compound, theory, remark, insulator density [g cm⁻³], ion-clamped dielectric constant of the insulator
4H-SiC channel with an amorphous Ti₀.₅Zr₀.₅O₁.₄₅N₀.₃₆ dielectric, r2SCAN, a learned potential made the glass, 4.65, 5.67